Simulation summary

crystal & theory & remark & dissociation energy at 0 K [eV] \\
\hline
gas-phase dissociation Hf(NMe2)2(NEtMe)⁺ → Hf(NMe2)2 + NEtMe⁺ (rearranged) & ωB97M-V//ωB97X-D3(BJ) & not checked against measurements & 3.61 \\